Within r2SCAN, a neutral Ti monovacancy (15-fold site) in Ti5Si3 (P6_3/mcm, no. 193) (32-atom cell) is found to have an average nearest-neighbor outward relaxation at the defect site of 0.005 Å and a maximum host-atom displacement Δr_max of 0.043 Å.

Within r2SCAN, Se substituting for Cl in Ca3AsCl3 (Pm-3m) (1 in 12) is found to have a lattice parameter a of 5.764 Å, a doped-site bond distance d_avg, averaged over the 4 nearest neighbours of 2.837 Å and a volume change per atom of 0.642 %.

Within LDA, a neutral Ge-on-Si antisite (site 2 of 2) in GeSi3O8 (Cmmm) (24-atom cell) is found to have a computed widest gap in the density of states around E_F of 3.069 eV and a computed E_LUMO − E_HOMO of 3.069 eV.

Within LDA, the (0 1 0) face of Ga3P2As (Imm2, no. 44) (5.8 Å film) is found to have a CBM depth below vacuum of 5.23 eV.

Pb substituting for Sc in ordered In0.5Sc0.5N (P4/mmm, no. 123) (1 in 8) was studied in PW91 (remark: doubtful: it includes the strain energy of another functional's geometry), where its substitution energy equals 6.58 eV.

The (11-20) surface of NaBiS2 (R-3m) (8.0 Å film) was studied in PBE+D3, where its CBM depth below vacuum equals 2.86 eV.

The (1 0 0) face of Ti2CSi (Pmn2_1, no. 31) (7.5 Å film) was studied in PBE, where its electronic density of states near the Fermi level (within about 0.2 eV) equals 0.485 states/eV per atom.

Within PBE, the (001) surface of ZrTiO4 (I41/a) (7.8 Å film) is found to have a VBM depth below vacuum of 7.42 eV.

A neutral As monovacancy (next to 3 Al and 1 Ga) in ordered Ga2.5Al0.5N2As (P3m1, no. 156) (36-atom cell, from the pure elements) was studied in PBEsol, where its E_f equals -0.89 eV.

Within HSE06@PBE, the (0 1 0) face of Ga2InAs3 (Imm2, no. 44) (18.3 Å film) is found to have a computed minimum direct band gap of 1.314 eV.

The (11-20) surface of Al5P3As2 (R3m) (4.0 Å film) was studied in PBE, where its avg. NN distance r_NN equals 2.339 Å, its vertical distance between the film's topmost and bottommost nuclei equals 2.608 Å and its closest atom–atom distance equals 2.301 Å.

A sheet of 3R-MoS2 (R3m) (3 layers) was studied in HSE06@PBE, where its computed band gap E_g equals 1.50 eV.

Within PBE+rVV10L, Sn substituting for Al (site 1 of 3) in Al6WNb (Cmmm, no. 65) (1 in 24) (remark: doubtful) is found to have an electronic density of states near the Fermi level (within about 0.4 eV) of 0.387 states/eV per atom.

Within SevenNet-0 (machine-learned potential), the (110) surface of MgGeAs2 (I-42d) (10.6 Å film) is found to have a surface energy σ of 0.55 J/m².

Ca4SiI2Br2 (P-42m, no. 111) was studied in HSE06, where its computed band gap E_g equals 0.87 eV.

Within PBE, a film with its surfaces parallel to the (10-10) planes of Zr (about 11 Å thick, with Nb for the outermost Zr) is found to have an electron work function of 3.60 eV.

Within PBE, Au5Mo (P-3m1, no. 164) is found to have a mean atomic volume of 17.6 A^3/atom.

The (1 0 0) face of In2BP2As (I-4m2, no. 119) (7.6 Å film) was studied in PBEsol, where its surface energy σ equals 0.47 J/m².

Within LDA, a sheet of VSnS2Se2 (Pm) (1 layer) (remark: doubtful: it includes the strain energy of another functional's geometry) is found to have a ΔE_f of -0.50 eV atom⁻¹.

Within PBEsol, Cd substituting for Mg (site 1 of 2) in Mg2ZnO3 (C2/m) (1 in 12) is found to have a lattice parameter a of 10.01 Å, a b-axis length of 3.018 Å, a lattice parameter c of 8.542 Å, a doped-site bond distance d_avg, averaged over the 6 nearest neighbours of 2.245 Å and a volume change per atom of 2.530 %.

The (100) surface of CoSb2O6 (P42/mnm) (7.0 Å film) was studied in PBEsol, where its electronic density of states near the Fermi level (within about 0.2 eV) equals 0.297 states/eV per atom, its degree of spin polarisation around E_F equals -78.58 % and its largest local magnetic moment (spin contribution) equals 2.612 μB.

The (010) surface of YScIn2N4 (Cm) (5.0 Å film) was studied in PBE, where its electron work function equals 4.03 eV.

Within LAK, the (1 1 0) face of TaAlO4 (C2/m, no. 12) (3.6 Å film) is found to have a CBM depth below vacuum of 2.95 eV.

Si5GeN8 (Pm) was studied in PET-OMat-S+D3(BJ) (machine-learned potential), where its mean atomic volume equals 10.8 A^3/atom.

InPbTe2 (R-3m) was studied in PBE, where its lattice parameter a equals 4.511 Å, its lattice parameter c equals 22.59 Å, its D_calc equals 7.221 g/cc, its avg. NN distance r_NN equals 3.190 Å and its closest atom–atom distance equals 3.166 Å.

Within PBE, Sn substituting for Al (site 4 of 6) in Al2NiRu (P4mm, no. 99) (16.7% Sn) is found to have a lattice parameter a of 3.034 Å, a lattice parameter c of 17.61 Å, a doped-site bond distance d_avg, averaged over the 14 nearest neighbours of 2.877 Å and a volume change per atom of 4.707 %.

Within LDA, a neutral Nb monovacancy (next to 6 Se) in ordered NbWSe2.5Te1.5 (P3m1, no. 156) (36-atom cell, from the pure elements) (remark: doubtful: it includes the strain energy of another functional's geometry) is found to have an E_f of 4.84 eV.

The (0 1 0) face of HfY2GeO7 (Cm, no. 8) (4.6 Å film) was studied in TPSS, where its computed minimum direct band gap equals 3.489 eV.

Within LDA, a sheet of rhombohedral Bi2Se3 (R-3m) (1 layer) is found to have a VBM depth below vacuum of 5.93 eV.

Within PBE, a neutral O monovacancy in NbLi2SbO6 (R-3, no. 148) (40-atom cell, from the pure elements) (remark: doubtful: the cells may differ in a second way, such as a distortion that only some of them made, so their differences needn't come from the stated change) is found to have an E_f of 2.61 eV.

Within RPBE, the (11-20) face of ordered Mg0.5Cd0.25Zn0.25S (P3m1, no. 156) (8.1 Å film) is found to have a VBM depth below vacuum of 6.06 eV.

The (10-10) face of Mn3CrTe4 (P-3m1, no. 164) (7.1 Å film) was studied in PBEsol (remark: not the ground state; doubtful), where its surface energy σ equals 0.59 J/m².